Calculated properties

| compound | symmetry | method | Hill-averaged shear modulus GH [GPa] | Hill-averaged Young's modulus [GPa] | elastic constant C11 [GPa] | elastic constant C12 [GPa] | elastic constant C13 [GPa] | elastic constant C33 [GPa] |
|---|---|---|---|---|---|---|---|---|
| stannite CdCu2SiTe4 | I-42m, #121 | PET-MAD-S 1.6 (machine-learned potential) | 21.96 | 57.80 | 71.81 | 45.14 | 42.84 | 66.92 |